Task: estimate the LAK ΔSCF on r2SCAN geometries result for an added Al atom (bonded to 1 O at 1.82 Å, 1 C at 2.07 Å and 2 Al at 2.74 to 2.78 Å; in the electrode's outer plane) at Al on Ti's site (in the electrode's outer plane) in a stack of monoclinic HfO2(001) slab confined between the (001) faces of two Ti3AlC electrodes (remark: atoms' shifts narrowly missed their lab check; one small model of the interface; the stack's own moments are left out).
Answer: Fermi-level-referenced Al 2p binding energy (calibrated with one measured line) 73.35 eV